DFT results

Within r²SCAN, the (001) face of KRhGe [Pnma] is found to have a surface formation energy of 0.19 J m⁻².

HfO2: polar orthorhombic HfO2 with 1 H added, in charge state +1, structure ba88db was studied in r²SCAN, where its energy relative to the initial configuration equals -0.60 eV.

Within r²SCAN+rVV10, InTe$_2$ [C2/m] is found to have a ΔH$_f$ of -0.26 eV per atom.

Within PBEsol against the same mixture, orthorhombic Ta$_3$N$_5$ (compare: mixture) is found to have a ΔE vs. competing-phase mixture (PBEsol) of -3 meV/atom.

Within PBEsol, KBi$_2$CuS$_4$ [P2/m] is found to have a ΔH$_f$ of -0.55 eV per atom.

the Hg knock-out event in GaAs at −1.5% lattice strain was studied in VASP (LDA), where its threshold displacement energy equals 9.53 eV and its activation energy E$_a$ for return to the lattice site equals 0.187 eV.

Within r²SCAN+rVV10, averaged at 300 K, LiAsTeO$_6$ [P312] is found to have an average hole effective mass of 4.20 m₀.

tetragonal CsTcO$_4$ was studied in PBEsol, where its net magnetic moment μ equals 0.00 μB per atom.

The (001) surface of CsPt2Sn2 [I4/mmm] was studied in PBE, where its surface formation energy equals 0.21 J m⁻².

CsPb$_4$LaF$_{12}$ [Cmmm] was studied in r²SCAN, where its mean atomic volume equals 18.1 Å³ per atom.

Within r²SCAN+rVV10, AlTaO$_4$ [I4$_1$md] is found to have a net magnetic moment μ of 0.00 μB per atom.

Within r²SCAN, Ca2Sb2O7 [Fd-3m] is found to have a net magnetic moment μ of 0.00 μB per atom.

RaPdP [P2$_1$3] was studied in r²SCAN, where its ΔH$_f$ equals -0.98 eV per atom.

A-type CoSi$_2$/Si (Pt first, 1/3 Al in plane 0, doping 3 × 10²⁰ cm⁻³) was studied in our DFT code (PBE), where its work of separation equals 2.44 J m⁻², its depth at which the Fermi level lies in the slab's own bands equals 0.00 eV and its common logarithm of the p-contact specific contact resistance equals -9.11 Ω cm².

Within r²SCAN+rVV10, the (001) surface of Ce2MoN3 [Immm] is found to have a surface formation energy of 1.75 J m⁻².

Within r²SCAN, LiOH [P212121] is found to have a ΔH$_f$ of -1.63 eV per atom. In experiments on LiOH (tetragonal, P4/nmm), the formation enthalpy is -484.9 kJ/mol (298 K).

Within r²SCAN, Na$_2$PO$_3$ [C2/m] is found to have a stabilisation energy of the self-trapped hole relative to the delocalised hole of 1.19 eV and a single-particle level of the hole polaron measured from the VBM of 2.88 eV.

6 µm of 3C-BP, doped to 2e15 cm⁻³ was studied in VASP (mBJ), where its V$_{BD}$ equals 420 V, its field strength for an electron impact ionisation rate of 10⁴ per cm equals 1.00 MV/cm and its e⁻ drift velocity at breakdown equals 1.27 10⁷ cm/s.

BaGa$_2$SiTe$_6$ [C2/c] was studied in HSE06, where its computed smallest direct gap equals 0.89 eV.

Within r²SCAN, IrB3S3 [Cmc21] is found to have a net magnetic moment μ of 0.00 μB per atom.

TaC/HfO$_2$/SiO$_2$ MOS structure (t_HfO$_2$ = 2.5 nm, t_SiO$_2$ = 0.5 nm) with 3 O-plane C and 2 second-plane N was studied in VASP (PBE), where its threshold voltage V$_{th}$ equals 0.136 V, its log10 of the gate leakage current density equals -5.10 A/cm², its sheet carrier concentration in the channel equals 9.23 10¹²/cm² and its effective work function equals 4.34 eV.

MoAl$_3$ [P6$_3$/mmc] was studied in r²SCAN, where its ΔH$_f$ equals 0.00 eV per atom.

Within r²SCAN, a $\mathrm{H_{i}}$ center in ZrCoGa [P$\bar{6}$2m] is found to have a binding energy E$_b$ of one inserted H atom of 0.60 eV, a relaxation volume of one H interstitial of 3.2 Å³ and a total magnetic moment of the cell with one extra H atom relative to the pristine cell of 0.85 μ_B.

Within r²SCAN, PdPtIn [C2/m] is found to have a B$_0$ of 169 GPa.